Crystal, System, Functional, Remark, Fragment rise at 20.04 fs [Å], Fragment rise at 38.04 fs [Å], Fragment rise at 59.04 fs [Å], Fragment rise at 89.04 fs [Å], Fragment rise at 130.93 fs [Å], Fragment rise at 177.77 fs [Å]
"fluorinated monoclinic HfO2(-111), with 18.3 F per nm², then modified (O replaced by 2 F: 2.3 per nm²)", "recoil ejection of HfF2 from the surface, centre-of-mass kick of 10.04 eV on HfF₂ along the outward normal, anchored by 5 Hf-F bonds, Hf 1.52 Å under the highest atom, 1.31 nm² cell, 0 K, one trajectory, fragment defined as the kicked atoms plus attached ligands, excluding any that came off", r2SCAN molecular dynamics, "may be off, as the trajectory didn't conserve energy well", 0.58, 1.05, 1.50, 2.00, 2.53, 3.01